Computed values

| compound | space group | case | method | remark | result |
|---|---|---|---|---|---|
| Ti2AlC | P63/mmc, hexagonal | point defect In_Ti | r2SCAN | - | Bader charge on In 0.21 e; local magnetic moment on In 0 μB; defect relaxation volume 5.3 Å³; d_min(In-C) 2.42 Å; d_min(In-Al) 2.85 Å; d_min(In-Ti) 3.08 Å |
| bare bixbyite In2O3(111) | - | surface In atom (bonded to 5 O; 0.9 Å below the adsorbate-free surface's top heavy atom) beside intact adsorbed MoF6, coverage 0.56 per nm² | r2SCAN on r2SCAN+rVV10 geometries | partly dissociated, with a bond stretched by over 18%; at best metastable, as a reacted form is lower; a bond of the surface opens | net Bader charge of the indium atom in the ground state 1.90 e; Bader charge on In in the core-hole state, including the charge of the hole 2.33 e |
| bare Cu(111) | - | In atom (in C2H6In; bonded to 2 C, and to 3 Cu of the surface) of the adsorbed product of the step InMe3 → InMe2* + Me*, coverage 1.14 per nm² | r2SCAN on r2SCAN+rVV10 geometries | the product may have lower forms | net Bader charge of the indium atom in the ground state 0.90 e; Bader charge on In in the core-hole state, including the charge of the hole 0.94 e; Bader electron gain ΔN of the adsorbate in response to core ionization (overestimates the transferred charge) 0.93 |
| NiAl | Pm-3m, cubic | indium diffusion via vacancies, begun from In on an Ni site and an Ni vacancy, lowest pair configuration with In relocated to an Al site | r2SCAN | - | Bader charge on In in the most stable configuration -0.05 e; magnetic moment of In in the lowest-energy state 0 μB; defect relaxation volume in the ground state 10.1 Å³; shortest In–Ni interatomic distance in the most stable configuration 2.54 Å; shortest In–Al interatomic distance in the most stable configuration 2.76 Å |
| excess In atom in non-crystalline La2Si2O7 | - | defect charge 0, energetically preferred site of each cell, arithmetic mean over cells | r2SCAN | a learned potential made the glass | Bader charge on the In atom 0.33 e; net spin magnetization 1 μB |
| TaN | P-6m2, hexagonal | In_i diffusion | r2SCAN | - | Bader charge on In at the saddle point 0.28 e; local magnetic moment on In in the transition state 0.04 μB; defect relaxation volume in the saddle-point configuration 28.7 Å³; shortest In-N interatomic distance at the saddle point 1.98 Å; shortest In-Ta interatomic distance at the saddle point 2.40 Å |
| Ti2CN | I41/amd, tetragonal | single additional In atom, ordered alloy, substituting for one N, which it kicked out | r2SCAN | - | Bader charge on In 0.00 e; local magnetic moment on In 0 μB; defect relaxation volume 28.8 Å³; d_min(In-N) 2.06 Å; d_min(In-Ti) 2.42 Å |
| zinc-blende InP | F-43m | N on P's site next to O on P's site, charge +1, atom: In with 1 N at 2.19 Å and 2 P at 2.54 Å, 2.2 Å from the defect | r2SCAN | - | net Bader charge on In in the ground state 0.98 e; defect-induced change in the Bader charge on indium 0.16 e |